Simulation summary

| Crystal | Space group | Theory | Remark | Magnetization M [μB per atom] |
|---|---|---|---|---|
| CaCu16In8B7Se31Br | P1 | r2SCANh | - | 0.0 |
| cubic Cs3TeF | Pm-3m | r2SCAN+rVV10 | - | 0.0 |
| tetragonal Cu2PtAl | I-4m2 | r2SCAN+rVV10 | - | 0.0 |
| rhombohedral Pd8S | R-3m | r2SCAN | the magnetic order is undecided | 0.1 |
| tetragonal ThGeO | I4_1/amd | r2SCAN | - | 0.0 |
| monoclinic KSbS2 | P2/c | PBEsol | - | 0.0 |
| monoclinic ReAu3AlSi | P2_1/m | r2SCAN | - | 0.0 |
| TaNbS3 | P6322 | r2SCAN | - | 0.0 |
| tetragonal CoPt3Cu2 | P4/mmm | r2SCAN | - | 0.5 |
| rhombohedral Bi2Ge3Te6 | R-3m | r2SCAN+D4 | - | 0.0 |
| hexagonal NaMg4Ta9Zn2B24 | P6/mmm | r2SCAN | - | 0.0 |
| cubic FePd6Cu | Fm-3m | r2SCAN | - | 0.7 |
| 6H-perovskite Ba3CaIr2O9 | P6_3/mmc | r2SCAN | - | 0.0 |
| triclinic ZnNi9O10 | P-1 | HSE06 | - | 0.1 |
| Sr2La5Th5O18I3 | Cmcm | r2SCAN | - | 0.0 |
| Ca2AlTaO6 | P21/c | r2SCAN | - | 0.0 |
| Nb2W2O11 | C2/m | r2SCAN+rVV10 | - | 0.0 |
| trigonal Ni6Ru2Al7Si2 | P-3m1 | r2SCAN | - | 0.0 |
| tetragonal Ba4Mo3O10 | I4/mmm | r2SCAN+U | - | 0.0 |
| orthorhombic Ta2SbO6F3 | I222 | r2SCAN | - | 0.0 |
| tetragonal ordered Sn0.5Ge0.5N | I-42d | HSE06+D3 | - | 0.0 |
| orthorhombic Zr8ZnAl5 | Cmmm | r2SCAN | - | 0.0 |
| orthorhombic CrTi3O8 | Pmmm | r2SCAN | the magnetic order is undecided | 0.2 |
| orthorhombic BaWS4 | Pnma | r2SCAN | - | 0.0 |
| ScTiCN | R3m | r2SCAN | - | 0.0 |
| monoclinic Bi3PtGe2O11 | Pc | r2SCAN | - | 0.0 |
| orthorhombic Cs4Ta3Ni3As6 | C222 | r2SCAN+rVV10 | the magnetic order is undecided | 0.0 |
| trigonal Ti2W2N5 | P-3m1 | r2SCAN | - | 0.0 |
| YScS3 | Pnma | r2SCAN | - | 0.0 |
| trigonal Hf9Zr12N22 | P-3m1 | r2SCAN | - | 0.0 |
| orthorhombic AgGaP2S6 | Pbca | r2SCAN+rVV10 | - | 0.0 |
| orthorhombic CaAl2ThO6 | Pmn2_1 | PBE0 | - | 0.0 |